First-principles data

At the PET-OMAD-S+D3(BJ) (machine-learned potential) level, HfZrCl8 in P2 (+0.5% biaxial strain in the (001) plane) shows an E(ε) − E(0) of 0.154 meV per atom and a mean in-plane stress (negative in compression) of 0.189 GPa.
At the DFT (r2SCAN) level, GeO4Si in Cmmm (+1.2% uniaxial strain parallel to [100]) shows an E(ε) − E(0) of 1.922 meV per atom and a uniaxial stress σ (positive in tension) of 5.935 GPa.
According to PET-OMat-S (machine-learned potential), AgMo in P4/mmm ((001)-plane biaxial strain: +2.4%, cell clamped out of plane) has an E(ε) − E(0) of 21.62 meV per atom and a mean in-plane stress (negative in compression) of 8.418 GPa.
According to PET-OMat-S (machine-learned potential), BiFeO6PbTi in Imm2 (ε_biax = +2% in the (001) plane) has an E(ε) − E(0) of 4.856 meV per atom and a mean in-plane stress (negative in compression) of 2.841 GPa.